Crystal & Space group & Functional & Volume [Å³ per atom] \\
\hline
chalcopyrite In$_{0.5}$Ga$_{0.5}$P & - & HSE06+D3 & 22.1 \\
intermetallic Ta$_{4}$Nb$_{4}$W & I4/mmm, no. 139 & r2SCAN & 17.7 \\